DFT results

HfTi2C3 (P3m1) / r2SCAN meta-GGA / calculated lowest direct band-gap energy E_dir: 0.635 eV
NaAlSnTeSe3 (P1) / DFT (PBEsol) / electron effective mass: 0.60 m₀